DFT results

Task: estimate the rVV10 result for a neutral yttrium antisite on the aluminum site in YCu₃Al₂ (space group P6/mmm) (54-atom cell, from the pure elements) (remark: doubtful: it includes the strain energy of another functional's geometry).
Answer: ΔEf 2.04 eV

Q: What does MS-B86bl give for hafnium at the titanium position (site 1 of 3) in Ti₅RuFe₄ (space group P4/mmm) (1 in 20)?
A: The D(E) averaged from about 0.4 eV below to about 0.4 eV above EF is 0.306 states/eV per atom.

Q: What does HSE06 hybrid DFT give for Ba₅Sn₂Bi (space group Fmmm)?
A: The D(E) averaged from about 0.4 eV below to about 0.4 eV above EF is 0.372 states/eV per atom.

Task: estimate the r2SCAN+D3(BJ) result for a sheet of Ga2SeS (space group P-3m1) (3 layers).
Answer: calculated min. direct gap 2.169 eV

Task: estimate the r2SCAN meta-GGA result for the (10-11) surface of Y2Pd6B (space group R-3m) (9.7 Å film) (remark: doubtful).
Answer: D(E) averaged from about 0.2 eV below to about 0.2 eV above EF 0.317 states/eV per atom

Q: What does rMS-RPBEl give for a slab cut parallel to the (100) plane of Ta₄W (about 7 Å thick ({210} on the underlying cubic axes), with V for the outermost Ta)?
A: The D(E) averaged from about 0.2 eV below to about 0.2 eV above EF is 1.110 states/eV per atom.

Task: estimate the HSE06 hybrid DFT result for the (010) surface of In3PSb2 (space group Cm) (13.4 Å film) (remark: doubtful: it includes the strain energy of another functional's geometry).
Answer: E_surf 0.45 J/m2

Task: estimate the r2SCAN+D4 result for antimony at the sulfur position (next to 3 Cd and 1 Mg) in MgCdSSe (space group P3m1) (1 in 8) (remark: doubtful: the moment doesn't fit the electron count, so bands are partly filled on this k-mesh).
Answer: calculated widest band gap in the vicinity of the Fermi level 1.034 eV and calculated E_LUMO − E_HOMO 0.000 eV

Task: estimate the SG4 result for a (101) slab of Ca₅Zn₄Ga (space group P4/mmm) (7.1 Å film).
Answer: calculated energy band gap 0.00 eV

Q: What does TM give for a neutral silicon antisite on the palladium site in CaPd₂SiP (space group I4mm) (25-atom cell, from the pure elements) (remark: doubtful: it includes the strain energy of another functional's geometry)?
A: The ΔEf is 1.42 eV.

Q: What does TM give for Ta₁₇NiB₁₂ (space group Amm2)?
A: The D(E) averaged from about 0.4 eV below to about 0.4 eV above EF is 0.368 states/eV per atom.

Task: estimate the MACE-MPA-0 (machine-learned potential) result for LuNiIn (space group P6̄2m).
Answer: cell volume per atom 19.5 Å3/atom

Q: What does r2SCAN meta-GGA give for PdPtNi₂GeTi (space group P4mm)?
A: The a-axis length is 3.618 angstrom, the c is 6.398 angstrom, the mass per unit volume is 10.70 g/cc, the average distance from each atom to its closest neighbor is 2.448 angstrom, the Pd–neighbour distance averaged over the 13 closest atoms is 2.875 angstrom and the Pt–neighbour distance averaged over the 13 closest atoms is 2.868 angstrom.

Task: estimate the DFT (PBEsol) result for LaScZnIn (space group P4₂/mmc).
Answer: stiffness matrix element C33 65.84 GPa, stiffness matrix element C44 28.04 GPa, largest normal-mode wavenumber at the simulation cell's Brillouin-zone center 183.1 cm-1, Poisson's ratio from the Hill-averaged bulk and shear moduli 0.370, isotropic aggregate VP 3.593 km s⁻¹ and polycrystalline transverse sound velocity 1.633 km s⁻¹

Q: What does TM give for phosphorus at the sulfur position (site 1 of 3) in Ba₂HfS₄ (space group P2₁/m) (1 in 16)?
A: The total spin moment per cell is 1 μ_B and the largest atomic spin magnetic moment is 0.308 μ_B.

Task: estimate the DFT (PBEsol) result for Sc₂CoIn (space group P4/mmm).
Answer: cell volume per atom 18.2 Å3/atom

Task: estimate the rev-vdW-DF2 result for PdP₂S₆ (space group C2).
Answer: effective mass of electrons 0.66 m_e

Task: estimate the DFT-LDA result for a neutral antimony antisite on the tellurium site (site 3 of 8) in Bi₂Sb₄SeTe₈ (space group P3m1) (45-atom cell, from the pure elements).
Answer: ΔEf 0.77 eV

Q: What does WC give for chlorine at the bromine position (site 2 of 2) in CaHBr₂ (space group P1̄) (1 in 16) (remark: doubtful: it includes the strain energy of another functional's geometry)?
A: The energy of substitution is -0.38 eV.

Q: What does DFT (PBEsol) give for a (001) slab of EuNiSi₂ (space group Cmcm) (8.0 Å film) (remark: not the ground state)?
A: The total magnetic moment per atom is 1.70 μB per atom.

Q: What does DFT (PBEsol) give for a (112̄0) slab of TaWMo₂C₄ (space group P3m1) (4.4 Å film)?
A: The vacuum work function is 4.33 eV.

Task: estimate the MN12-L result for Ba₃SrAg (space group Pm3̄m).
Answer: D(E) averaged from about 0.4 eV below to about 0.4 eV above EF 1.552 states/eV per atom

Task: estimate the HSE06 hybrid DFT result for a neutral phosphorus antisite on the aluminum site in Na₃Ca₃AlP₄ (space group P6₃mc) (44-atom cell, from the pure elements) (remark: doubtful: it includes the strain energy of another functional's geometry).
Answer: ΔEf 2.89 eV

Task: estimate the DFT-LDA result for a (101) slab of BaCo₂N₂ (space group I4/mcm) (10.0 Å film).
Answer: D(E) averaged from about 0.2 eV below to about 0.2 eV above EF 0.496 states/eV per atom

Task: estimate the DFT (PBEsol) result for NbVP (space group P31m).
Answer: D(E) averaged from about 0.4 eV below to about 0.4 eV above EF 0.615 states/eV per atom

Task: estimate the r2SCAN meta-GGA result for vanadium at the tungsten position (site 2 of 2) in CuBiW₂O₈ (space group P1) (1 in 8).
Answer: total spin moment per cell 0.999 μ_B and largest atomic spin magnetic moment 0.244 μ_B

Task: estimate the r2SCAN+D3(BJ) result for a neutral missing copper atom (site 2 of 3) in Pd₃Cu₅ (space group Cmmm) (32-atom cell).
Answer: D(E) averaged from about 0.4 eV below to about 0.4 eV above EF 0.491 states/eV per atom

Q: What does MS-B86bl give for YAuIn (space group P31m)?
A: The D(E) averaged from about 0.4 eV below to about 0.4 eV above EF is 0.415 states/eV per atom.

Q: What does r2SCAN meta-GGA give for gallium at the zinc position (12-fold site) in Mg₇YZn₅ (space group C2) (1 in 10)?
A: The a-axis length is 10.92 angstrom, the unit-cell parameter b is 9.645 angstrom, the c is 5.379 angstrom, the average nearest-neighbor distance at the 12-coordinate dopant site is 2.961 angstrom and the atomic volume change ΔΩ/Ω0 is 0.280 %.

Task: estimate the PBEsol+DMFT result for Ti₂Co₆B (space group Fm3̄m).
Answer: max. long-lived d moment (PM state) 0.256 μ_B, largest unscreened (instantaneous) d-shell local moment 1.602 μ_B and ratio of the quasiparticle effective mass to the band mass 1.566

Task: estimate the r2SCAN meta-GGA result for tin at the germanium position in ScGe (space group C2/c) (1 in 14).
Answer: D(E) averaged from about 0.4 eV below to about 0.4 eV above EF 0.480 states/eV per atom

Q: What does DFT (PBEsol) give for Mn6CoGe (space group C2/m)?
A: The cell volume per atom is 11.0 Å3/atom.